HSE06 predicts that Cd substituting for Al (12-fold site) in CoAg2Al2 (I4mm) (1 in 10) (remark: doubtful) has a substitution energy of 0.0 eV.

vdW-DF3-opt2 gives an Y substitutional in rhombohedral elemental bismuth (R-3m) (1-in-32 replacement) (remark: doubtful: it includes the strain energy of another functional's geometry) a substitution energy of -1.0 eV.

HSE06 predicts that a neutral Al vacancy defect in Y3AuAl3Si2 (P31m) (54 atoms per supercell, pure elements as reference) (remark: doubtful: it includes the strain energy of another functional's geometry) has an E_form of 0.7 eV.

HSEsol predicts that La2BiO2 (I4/mmm) has a density of states within about 0.4 eV of the Fermi energy of 0.133 states/eV per atom.

PBEsol gives BaPdMnGa (Cm) an average volume per atom of 24 Å³/atom.

r2SCAN predicts that neutral antisite Nb on the Ta sublattice in TaNb4Si3 (C2/c) (supercell of 32 atoms) has an average nearest-neighbor outward relaxation at the defect site of 0.001 Å and a max. displacement of host atoms of 0.012 Å.

PBEsol predicts that a neutral Ti vacancy (site 1 of 3) in Ti3SiO8 (Pm) (24-atom cell, from the pure elements) has an E_form of 14.7 eV.

r2SCAN predicts that the (110) surface of Nb3Ir4Zn (P4/mmm) (4.0 Å film) has a density of states within about 0.2 eV of the Fermi energy of 0.736 states/eV per atom.